First-principles data

| formula | case | method | remark | total energy difference with respect to the polar Pca2_1 polymorph [meV per formula unit] |
|---|---|---|---|---|
| antipolar orthorhombic (Pbca) ZrO2 with Si on 6.25% of the cation sites and Ce on 6.25% of the cation sites | stress-free, one quasi-random Zr28Si2Ce2O64 cell | HSE06 on r2SCAN+rVV10 geometries | not checked against measurements | 9.8 |